{"compound": "CuNiCo2O4", "space_group": "P2/m", "method": "r2SCAN+U", "largest atomic moment [μB]": 2.56, "magnetisation [T]": 0.46, "lead of parallel spins over the best other order [meV per magnetic atom]": -42}
{"compound": "Cd2HgMg6", "space_group": "P-62m", "method": "PBEsol", "phonon-limited resistivity at 300 K [μΩ cm]": 9.8}